DFT results

Calculations on Ga substituting for Zn in La2 Pt3 Zn2 [P2_1/m, no. 11] (substitution level 1/8) with optB88-vdW yield a DOS near EF (about ±0.4 eV) of 0.526 states/eV per atom.

Calculations on a neutral B interstitial defect in Ir3 Ru1 [Pm-3m, no. 221] (simulation box of 32 atoms) with HSE06 yield a DOS near EF (about ±0.4 eV) of 0.680 states/eV per atom.

Calculations on Cd substituting for Ag in Ag3 Pt1 [Pm-3m, no. 221] (substitution level 1/24) with r2SCAN+SOC (remark: doubtful: the k-mesh, or the interpolation on it, may be too coarse) yield a DOS near EF (about ±0.4 eV) of 0.287 states/eV per atom.

Calculations on Al3 Ca2 Pd1 [P6_3/mmc, no. 194] with LDA yield a DOS near EF (about ±0.4 eV) of 0.434 states/eV per atom.

With r2SCAN+SOC, we obtain for Li substituting for Ag (next to 3 In and 6 Sr) in Ag1 In1 Sr1 [P31m, no. 157] (substitution level 1/9) a DOS near EF (about ±0.4 eV) of 0.560 states/eV per atom.

Calculations on Au substituting for Si (site 2 of 3) in Nb5 Si3 [Fmmm, no. 69] (substitution level 1/12) with HISS yield a DOS near EF (about ±0.4 eV) of 0.246 states/eV per atom.

With v2-sregTM, we obtain for Re substituting for Sn in delta-AuSn [P63/mmc] (1 in 16) a DOS near EF (about ±0.4 eV) of 0.417 states/eV per atom, a spin polarisation of the electronic states near the Fermi level of -4.40 % and a highest spin moment of any atom of 2.158 Bohr magnetons.

Calculations on a neutral O interstitial in Sr4CaAl9 [R-3m] (28-atom cell) with BLYP yield a DOS near EF (about ±0.4 eV) of 0.415 states/eV per atom.

Calculations on Nb substituting for Al in FeSi-type PdAl (substitution level 1/16) with r²SCAN yield a DOS near EF (about ±0.4 eV) of 0.204 states/eV per atom.

With r2SCAN+rVV10+SOC, we obtain for Ge1 La5 Se4 [I4/m, no. 87] a DOS near EF (about ±0.4 eV) of 0.468 states/eV per atom.

With r2SCAN+SOC, we obtain for the neutral Ba vacancy in Ag1 Au4 Ba2 Si3 [P-4m2, no. 115] (simulation box of 30 atoms) a DOS near EF (about ±0.4 eV) of 0.412 states/eV per atom.

Calculations on a neutral O interstitial in Nb5S2 [I4/mmm] (35-atom cell) with HSE06 yield a DOS near EF (about ±0.4 eV) of 0.488 states/eV per atom.

Calculations on the neutral Sc vacancy (20-fold site) in Fe7 Ga2 Sc3 [C2/m, no. 12] (simulation box of 36 atoms) with PBEsol yield a DOS near EF (about ±0.4 eV) of 0.937 states/eV per atom, a spin polarisation of the electronic states near the Fermi level of -12.40 %, a net μ_spin per cell of 30.09 Bohr magnetons and a highest spin moment of any atom of 1.799 Bohr magnetons.

With rVV10, we obtain for Ge substituting for Pt in 1T-PtSe2 (substitution level 1/9) a DOS near EF (about ±0.4 eV) of 0.262 states/eV per atom.

Calculations on Cu1 Hf1 In1 O4 [Pmc2_1, no. 26] with HSE06 yield a DOS near EF (about ±0.4 eV) of 0.119 states/eV per atom.

With HISS, we obtain for Sn substituting for Mg in MgLa2Y [C2/m] (1 in 8) a DOS near EF (about ±0.4 eV) of 0.993 states/eV per atom.